Calculated properties

BLYP gives Nb4VC5 in R-3m (+1% biaxial strain in the (11-20) plane) an average DOS within approximately ±0.2 eV of the Fermi level of 0.443 states/eV per atom.
PBEsol predicts that Cs2CuF6 in Fm-3m has an average DOS within approximately ±0.2 eV of the Fermi level of 0.606 states/eV per atom, a DOS spin polarization near E_F of 99.89 % and a highest spin moment of any atom of 0.479 Bohr magnetons.
r2SCAN+rVV10 gives ZrTiS4 in R-3m an average DOS within approximately ±0.2 eV of the Fermi level of 0.364 states/eV per atom.
PW91 gives AgCu2Sn in Amm2 (-0.75% biaxial strain in the (100) plane) an average DOS within approximately ±0.2 eV of the Fermi level of 0.258 states/eV per atom.
WC predicts that Co3LaMn2 in P6/mmm has an average DOS within approximately ±0.2 eV of the Fermi level of 1.107 states/eV per atom, a DOS spin polarization near E_F of 14.10 % and a highest spin moment of any atom of 2.486 Bohr magnetons.
PBEsol gives a sheet of MoO4Ta (+1.5% in-plane biaxial strain) an average DOS within approximately ±0.2 eV of the Fermi level of 0.281 states/eV per atom, a strain energy per atom of 10.06 meV/atom and an average in-plane stress (tensile positive) of 4.533 N/m.
PBE predicts that Co3P2Sc in P6/mmm has an average DOS within approximately ±0.2 eV of the Fermi level of 0.640 states/eV per atom, a DOS spin polarization near E_F of 14.02 % and a highest spin moment of any atom of 0.053 Bohr magnetons.
PBEsol predicts that Ge2SiC in P-4m2 (+2% biaxial strain in the (001) plane, other dimensions held) has an average DOS within approximately ±0.2 eV of the Fermi level of 0.073 states/eV per atom, a strain energy per atom of 9.318 meV/atom and a half-trace of the in-plane stress tensor (compression negative) of 4.678 GPa.